DFT results

When the first TS of the aqueous In(OH)F(H₂O)-OIn(OH)₂(H₂O) + HF reaction (In-O bond breaking, cluster model of In₂O₃) (3 further explicit waters, etchant at 1 mol/L, a path on which the metal first binds the new group; at this point: In-F forms) is calculated with ωB97M-V/SMD//B3LYP-D4, the In-F Wiberg bond order (forming bond) is 0.18. We ran r2SCAN on HSE06 geometries on an Al atom occupying a Si lattice site next to a B atom occupying a C lattice site in 4H-silicon carbide (P6₃mc) (4H polytype, charge -1, spin 1/2, on the hexagonal site of Si and the quasi-cubic site of C, about Cs symmetry, nucleus: C with 4 Si at 1.87 to 1.91 Å, 2.98 Å from the atom with the most spin, mean of 2 alike) and found that its net spin on the atom (in its Voronoi cell) is 0.053 electrons. When the band of the N-H stretch of weakly hydrogen-bonded NH bonded to two Si (one mode per cell) at the reacting site after the step N-HfCl3* + N2H4 → N-HfCl2(NHNH2)* + HCl (earlier: HfCl4 binds at N-H and loses Cl as HCl) on (0001)-oriented β-Si₃N₄ with 6.0 NH₂ and 6.0 NH surface species per nm² (A_cell = 1.5 nm²) is calculated with GGA-PBEsol (remark: such values missed their lab check in r2SCAN+rVV10; the product may have lower forms), the harmonic wavenumber is 3309 cm-1. When the reaction Ge-Se + H2 → Ge-H + H-Se of one molecule with one Ge-Se bond in amorphous GeSe (at one 2.4 Å bond picked as typical, with the attacked Ge bonded to 2 Se and 2 Ge, and the leaving Se to 2 Ge at an angle of 96° to the bond) is calculated with PBE0-D3(BJ) on r2SCAN+rVV10 geometries (remark: not checked against measurements; a learned potential made the glass), the energy of the molecule beside the bond before it reacts (relative to the free gas and the empty glass) is -0.02 eV. We ran r2SCAN-D4/SMD//B3LYP-D4 with no outer waters on the aqueous conversion of [Cu(C4H2O4)(H2O)2]⁻ (T-shaped, singlet, ligand bound by 1 carboxyl O) to [Cu(C4H3O4)(OH)]⁻ (linear, singlet, ligand bound by 1 carboxyl O, protonated at carboxyl O) (balanced by liquid water; ligand, in any protonation state: maleate) (remark: not checked against measurements) and found that its standard Gibbs energy change at 25 °C is -13.9 kJ/mol. When the reaction GaCl3(g) + H* → GaCl2* + HCl(g) (exchange with a surface group; the two bonds swap partners) at a surface Ge atom on hydrogen-passivated germanium (110) surface (lateral cell area of 1.36 nm²) is calculated with transition-state theory on RPBE//r2SCAN+rVV10 (remark: not checked against measurements), the log10 of the rate of crossing the barrier in s⁻¹ (from the gas at 1 Torr, per free site, 300 °C) is -10.7, the log10 of the rate of crossing the barrier in s⁻¹ (from the gas at 1 Torr, per free site, 400 °C) is -8.8 and the log10 of the rate of crossing the barrier in s⁻¹ (from the gas at 1 Torr, per free site, 500 °C) is -7.3. When an ordered monolayer of the alcohol C10H5F17O (R-OH → RO* + ½ H2, R = 1H,1H,2H,2H-perfluorodecyl) on clean W(110) single-crystal surface is calculated with optB88-vdW on rev-vdW-DF2 geometries (remark: this kind of calculation missed its lab check), the packing density with the lowest energy per molecule (out of 2.36, 2.83 and 3.54) is 2.83 molecules/nm². When an O atom (bonded to 4 Zn; 3.05 Å from the defect) at an O vacancy (charge +2; the missing O was bonded to 1 In, 1 Ga and 2 Zn; nearest metals Zn at 2.2 Å, Ga at 2.3 Å, Zn at 2.4 Å, In at 2.6 Å and Zn at 3.4 Å) in amorphous 2:1:3 indium-gallium-zinc oxide is calculated with LAK on r2SCAN geometries (remark: such values missed their lab check; a learned potential made the glass), the quadrupole coupling C_Q of ¹⁷O is -1.77 MHz.